Simulation summary

At the LAK with a full core hole on r2SCAN geometries level, a hydroxyl's O at interstitial H (charge +1) in a-In–Ga–Zn–O with cation ratio In:Ga:Zn = 3:2:1 (remark: such values missed their lab check; a learned potential made the glass; some sites include a lasting rearrangement of the glass) shows a scatter (1σ) of the shift of the centroid of the O K-edge absorption (over 32 sites) of 0.26 eV, a shift of the centroid of the O K-edge absorption (relative to the same atom without the defect, mean over the 3 sites where it's bonded to 1 Ga and 1 Zn) of 0.79 eV, a shift of the centroid of the O K-edge absorption (relative to the same atom without the defect, mean over the 4 sites where it's bonded to 2 In) of 0.97 eV, a shift of the centroid of the O K-edge absorption (relative to the same atom without the defect, mean over the 8 sites where it's bonded to 2 In and 1 Ga) of 0.97 eV, a shift of the centroid of the O K-edge absorption (relative to the same atom without the defect, mean over the 4 sites where it's bonded to 2 In and 1 Zn) of 0.83 eV and a shift of the centroid of the O K-edge absorption (relative to the same atom without the defect, mean over the 5 sites where it's bonded to 1 In and 1 Ga) of 1.12 eV.
According to LAK with a full core hole on r2SCAN geometries, the O atom (of those within 4 Å) whose 1s level changes most at an O vacancy (charge +2) in amorphous In-Zn oxide (In:Zn = 1:3) (remark: such values missed their lab check; a learned potential made the glass; some sites include a lasting rearrangement of the glass) has a scatter (1σ) of the shift of the centroid of the O K-edge absorption (over 34 sites) of 0.28 eV, a shift of the centroid of the O K-edge absorption (relative to the same atom without the defect, mean over the 8 sites where it's bonded to 2 In and 2 Zn) of -0.03 eV, a shift of the centroid of the O K-edge absorption (relative to the same atom without the defect, mean over the 14 sites where it's bonded to 1 In and 3 Zn) of -0.02 eV and a shift of the centroid of the O K-edge absorption (relative to the same atom without the defect, mean over the 8 sites where it's bonded to 4 Zn) of -0.10 eV.